Calculated properties

c-silicon, zinc at a substitutional site (Zn_Si), charge -1, spin 1/2, about Cs symmetry, nucleus: Si with 4 Si at 2.35 to 2.36 Å, 5.98 Å from the atom with the most spin by r2SCAN on HSE06 geometries (remark: the isotropic part lacks core polarization) => ²⁹Si isotropic hyperfine coupling constant -11.3 MHz, ²⁹Si dipolar hyperfine coupling T (A∥ = a_iso + 2T) -3.51 MHz